First-principles data

formula	symmetry	system	measured	method	remark	result
BiCoO2S	Pmm2	external pressure of 4.5 GPa	-	rev-vdW-DF2	-	maximum spin magnetic moment on a single atom 1.579 μ_B
CdZn2SSe2	Cm	ε_[100] = +0.5%, uniaxial	-	PET-OMat-S (machine-learned potential)	-	V/N 24.4 Å^3/atom
GaSb3As4	R3m	-	-	PBE	-	V/N 35.3 Å^3/atom
Cu2InGaO4	P-3m1	-	-	SevenNet-l3i5 (machine-learned potential)	without LO-TO splitting	highest Γ-point phonon frequency 692 cm-1
Ti4VN5	R-3m	-	-	MACE-MPA-0 (machine-learned potential)	-	G_H 143.2 GPa; E_VRH 358.4 GPa; stiffness matrix element C11 420.6 GPa; stiffness matrix element C12 134.1 GPa; stiffness matrix element C13 166.3 GPa; stiffness matrix element C33 386.6 GPa
ScInN2	R-3m	uniaxial strain ∥ [0001]: +3%, transverse dimensions constant	-	PET-MAD-S 1.6 (machine-learned potential)	-	strain energy 12.80 meV/atom; axial stress under uniaxial loading (tensile positive) 11.18 GPa
ZrTa3Si4	Pmm2	external pressure of 4.5 GPa	-	PBEsol	-	DOS near E_F (about ±0.2 eV) 0.418 states/eV per atom
LaB6	Pm-3m	-	formation enthalpy -400 kJ/mol (cubic hexaboride)	PBE	-	ΔH_f -0.56 eV per atom
Sr2ZrTiO6	I4/m	ε_[001] = +1%, uniaxial	-	r²SCAN	-	frequency of the lowest Γ-point optical mode (negative values denote imaginary frequencies) 38.40 cm-1; average ε_∞ 4.848; long-wavelength index of refraction (isotropic average) 2.202; birefringence n_∥ − n_⊥ relative to the optic axis 0.007
Mg3Zn5O8	Pm	ε_[001] = +2%, uniaxial	-	LDA	-	V/N 11.5 Å^3/atom
Fe6Ga2C	P4/mmm	-3.6% biaxial strain in the (100) plane, other dimensions held	-	PET-OMat-S (machine-learned potential)	-	strain energy 35.74 meV/atom; average in-plane stress (σ_xx + σ_yy)/2 (tensile > 0) -12.57 GPa
FePtNi2	Cmmm	-	-	r²SCAN	-	magnetic moment 1.23 μB per atom
VAsBr	-	ultrathin sheet	-	PBEsol	doubtful	WF 4.67 eV
Hf5CN4	R-3m	-	-	MS2	-	DOS near E_F (about ±0.2 eV) 0.291 states/eV per atom
PtSTe	P-6m2	-	-	PBE+D3(BJ)	-	ΔH_f -0.01 eV per atom
Al2AsSb	P3m1	-	-	r²SCAN	-	calculated band gap 0.75 eV
GeSi7	Pmm2	-	-	PBE	-	frequency of the lowest Γ-point optical mode (negative values denote imaginary frequencies) 108.3 cm-1
SnCl4	P2/c	-	-	LDA	-	calculated band gap 2.12 eV
In2Ga2SSe3	P3m1	-1% isotropic strain within the (0001) plane	-	PBE+D3(BJ)	-	average electron effective mass 0.12 m_0
Ru3Sn2	R-3m	-	-	PBEsol	-	DOS near E_F (about ±0.2 eV) 1.237 states/eV per atom; spin polarization around the Fermi energy -4.93 %; maximum spin magnetic moment on a single atom 0.295 μ_B
Mo2SSe3	P3m1	+1.2% uniaxial strain along [0001]	-	LDA	-	average electron effective mass 0.66 m_0
CuCdInO3	P3m1	-	-	WC	-	DOS near E_F (about ±0.2 eV) 0.368 states/eV per atom
GeSi2	Imm2	+1.6% biaxial strain in the (001) plane	-	LDA	-	strain energy 5.281 meV/atom; average in-plane stress (σ_xx + σ_yy)/2 (tensile > 0) 2.558 GPa
dolomite-type CaB2SnO6	-	(10-10) biaxial strain, ε_∥ = -1.5%, ε_⊥ = 0	-	PBE	-	strain energy 4.905 meV/atom; average in-plane stress (σ_xx + σ_yy)/2 (tensile > 0) -4.235 GPa